Computed values

formula; space group; case; functional; result
MoO2; Fd-3m; -; SCAN; average DOS within approximately ±0.4 eV of the Fermi level 0.621 states/eV per atom
HgAsNI2; Amm2; on the lattice of HgPNI2; PBE0@PBE; calculated smallest valence-to-conduction band gap at the same k-point 2.818 eV
VZrC2; P4/mmm; on the lattice of HfZrC2; PBE; magnetic moment 0.06 μ_B/atom
SnTiS4; Imma; -; SevenNet-l3i5 (machine-learned potential); K_0 39 GPa
Sn2TiZrS8; -; 2D sheet, -3% biaxial strain in its plane; PBE; E_vac − E_F 6.23 eV
Bi2Se3; -; 2D sheet; HSE06@PBE; EA 4.82 eV
MoTiN2; P3m1; -; PBEsol; formation enthalpy -1.19 eV/atom
Ag5As; R32; -1.6% biaxial strain in the (0001) plane; PET-OMAD-S (machine-learned potential); "total energy per atom referenced to zero strain 5.106 meV per atom; average in-plane stress (σ_xx + σ_yy)/2 (tensile > 0) -3.254 GPa"